Simulation summary

Within HSE12, Se8Sn2TaZr in P2/m is found to have a theoretical band gap of 0.0 eV.
The (101) surface of CaV2Ga4 in I4/mmm (4.0 Å film) was studied in HISS, where its theoretical band gap equals 0.0 eV.
Within hybrid DFT (HSE06), a (100) film of PdCu8 (about 12 Å thick ({110} on the underlying cubic axes), with Ag for the outermost Cu) is found to have a theoretical band gap of 0.0 eV.
A 2D form of Se3V2 in C2/m (2 layers) was studied in r2SCAN+D3(BJ), where its theoretical band gap equals 0.0 eV.